crystal, space group, functional, remark, formation energy referenced to the R-3m phases of PtAuAg2 and PtAuMg2 [meV per atom]
Pt4Au4MgAg7 intermetallic, R3m, WC, doubtful: it includes the strain energy of another functional's geometry, -28.86